formula; functional; nuclear memory count per defect centre; Ramsey decay time [µs]; spin–spin relaxation time T2 (Hahn echo) [ms]
NV⁻ in (+1, +1, 0)%-strained diamond with germanium impurities in the cap and back positions and a ¹³C isotope fraction of 0.57%; VASP (PBE) and PyCCE; 0.175; 4.26; 1.70